formula; case; method; remark; electronic energy change from the isolated reactants to intermediate 3 (adduct) [kJ mol⁻¹]; E_elec rel. to isolated reactants (TS4, Si-N breaking) [kJ mol⁻¹]; electronic energy of the post-reaction complex with respect to the separated reactants [kJ mol⁻¹]
attack of aqueous F⁻, accompanied by NH4⁺, on SiCN (modeled by the Si(CH2SiH3)(OH)2-NHSiH3 cluster) with rupture of the Si–N bond; associative route in 1 M pre-associated etchant with 3 extra explicit solvent waters; ωB97M-V/SMD//B3LYP-D4; this method missed its lab check; -36.3; -34.8; -67.8